Simulation summary

ordered Sn<sub>0.8</sub>Ge<sub>0.2</sub>Se<sub>2</sub> (#12) by DFT (LDA) => density of electronic states g(E) within roughly 0.4 eV on either side of the Fermi level 0.201 states/eV per atom
AgCu<sub>3</sub>Pt (#107) by OFR2 => density of electronic states g(E) within roughly 0.4 eV on either side of the Fermi level 0.368 states/eV per atom
Ga<sub>3</sub>La (#194) by DFT (PBEsol) => density of electronic states g(E) within roughly 0.4 eV on either side of the Fermi level 0.321 states/eV per atom
Ti2Nb4CN5 (P1) by DFT (PBEsol) => density of electronic states g(E) within roughly 0.4 eV on either side of the Fermi level 0.428 states/eV per atom
Ge<sub>2</sub>S<sub>3</sub>Sb (#2) by DFT (r2SCAN) => density of electronic states g(E) within roughly 0.4 eV on either side of the Fermi level 0.185 states/eV per atom
In2Al2N3P (P3m1) by OFR2 => density of electronic states g(E) within roughly 0.4 eV on either side of the Fermi level 0.147 states/eV per atom
RuIr7 (Fm-3m), Pt substituting for Ir (next to 12 Ir), 1 in 28 by OFR2 => density of electronic states g(E) within roughly 0.4 eV on either side of the Fermi level 0.963 states/eV per atom
NbNi<sub>2</sub>Rh (#59), Pd substitutional on Rh (Pd<sub>Rh</sub>), substituted fraction x = 1/8 by mBEEF => density of electronic states g(E) within roughly 0.4 eV on either side of the Fermi level 0.644 states/eV per atom
Ge<sub>4</sub>Mo<sub>3</sub>Zr<sub>2</sub> (#14) by DFT (r2SCAN) => density of electronic states g(E) within roughly 0.4 eV on either side of the Fermi level 0.613 states/eV per atom
ThSi2-type Si<sub>2</sub>Y, Sn substitutional on Y (Sn<sub>Y</sub>), substituted fraction x = 1/10 by DFT (LDA) => density of electronic states g(E) within roughly 0.4 eV on either side of the Fermi level 0.449 states/eV per atom
Ge<sub>7</sub>Si<sub>2</sub>Sn<sub>3</sub> (#5) by DFT (r2SCAN) => density of electronic states g(E) within roughly 0.4 eV on either side of the Fermi level 0.046 states/eV per atom
B<sub>2</sub>IrRuY (#119), Ag substitutional on Ru (Ag<sub>Ru</sub>), substituted fraction x = 1/5 by DFT (LDA) => density of electronic states g(E) within roughly 0.4 eV on either side of the Fermi level 0.329 states/eV per atom
FeSi-type AlPd, vanadium substitutional on Pd, V doping level: 6.25% by DFT (r2SCAN) => density of electronic states g(E) within roughly 0.4 eV on either side of the Fermi level 0.265 states/eV per atom, spin polarization around the Fermi energy 15.04 %, net μ<sub>spin</sub> per cell 3.001 μB, maximum atom-resolved spin moment 2.377 μB
CIn<sub>2</sub>Ni<sub>6</sub> (#123) by DFT (PBEsol) => density of electronic states g(E) within roughly 0.4 eV on either side of the Fermi level 0.640 states/eV per atom
AlAu<sub>2</sub>Mn (#194) by WC => density of electronic states g(E) within roughly 0.4 eV on either side of the Fermi level 0.353 states/eV per atom, spin polarization around the Fermi energy -22.91 %, maximum atom-resolved spin moment 4.137 μB
rock-salt InP (Fm-3m), Ge substituting for P, 1 in 16 by DFT (LDA) => density of electronic states g(E) within roughly 0.4 eV on either side of the Fermi level 0.513 states/eV per atom
BiN<sub>2</sub>Sc<sub>4</sub>Sn (#187), C substitutional on N (C<sub>N</sub>), substituted fraction x = 1/8 by DFT (r2SCAN) => density of electronic states g(E) within roughly 0.4 eV on either side of the Fermi level 0.426 states/eV per atom
C<sub>2</sub>Ti<sub>3</sub>Zn (#194), Zr substitutional on Ti (Zr<sub>Ti</sub>) (3-fold site), substituted fraction x = 1/24 by DFT (r2SCAN) => density of electronic states g(E) within roughly 0.4 eV on either side of the Fermi level 0.441 states/eV per atom
AlCu<sub>2</sub>In<sub>2</sub>Ni<sub>2</sub> (#38) by r2SCAN+rVV10 => density of electronic states g(E) within roughly 0.4 eV on either side of the Fermi level 0.371 states/eV per atom
AgBaCaPd (#5) by HISS => density of electronic states g(E) within roughly 0.4 eV on either side of the Fermi level 0.408 states/eV per atom
AlIrSc<sub>2</sub> (#225), Ta substitutional on Sc (Ta<sub>Sc</sub>), substituted fraction x = 1/16 by rVV10 => density of electronic states g(E) within roughly 0.4 eV on either side of the Fermi level 0.517 states/eV per atom
Ag<sub>9</sub>BiIn<sub>2</sub> (#123), neutral C interstitial (C<sub>i</sub>), supercell size: 24 atoms by hybrid DFT (HSE06) => density of electronic states g(E) within roughly 0.4 eV on either side of the Fermi level 0.237 states/eV per atom
CrHf<sub>2</sub>Si<sub>2</sub> (#127), Cu substitutional on Cr (Cu<sub>Cr</sub>), substituted fraction x = 1/6 by N12 => density of electronic states g(E) within roughly 0.4 eV on either side of the Fermi level 0.521 states/eV per atom
ordered In<sub>0.6</sub>Ga<sub>0.4</sub>Te (#12), neutral Te-on-Ga antisite defect (Te<sub>Ga</sub>), supercell size: 30 atoms by DFT (PBEsol) => density of electronic states g(E) within roughly 0.4 eV on either side of the Fermi level 0.425 states/eV per atom
CSi<sub>9</sub>Sn<sub>2</sub> (#156), neutral Si self-interstitial (Si<sub>i</sub>), supercell size: 36 atoms by TM => density of electronic states g(E) within roughly 0.4 eV on either side of the Fermi level 0.123 states/eV per atom
C<sub>6</sub>MoNbW<sub>4</sub> (#187) by DFT (r2SCAN) => density of electronic states g(E) within roughly 0.4 eV on either side of the Fermi level 0.263 states/eV per atom
Y2CuGeBi (#194), neutral Y-site vacancy (V_Y), supercell size: 30 atoms by hybrid DFT (HSE06) => density of electronic states g(E) within roughly 0.4 eV on either side of the Fermi level 0.289 states/eV per atom
ReSiSr (#129) by hybrid DFT (HSE06) => density of electronic states g(E) within roughly 0.4 eV on either side of the Fermi level 0.599 states/eV per atom
CHf<sub>3</sub>N<sub>3</sub>Zr (#221) by MS-B86bl => density of electronic states g(E) within roughly 0.4 eV on either side of the Fermi level 0.278 states/eV per atom
Ru, substitutional Li impurity (Li<sub>Ru</sub>), substituted fraction x = 1/36 by BEEF-vdW => density of electronic states g(E) within roughly 0.4 eV on either side of the Fermi level 0.909 states/eV per atom
Ti8C4O3 (C2/m) by DFT (r2SCAN) => density of electronic states g(E) within roughly 0.4 eV on either side of the Fermi level 0.411 states/eV per atom
Bi<sub>3</sub>S<sub>4</sub> (#166), I substitutional on S (I<sub>S</sub>) (3-fold site), substituted fraction x = 1/16 by rVV10 => density of electronic states g(E) within roughly 0.4 eV on either side of the Fermi level 0.400 states/eV per atom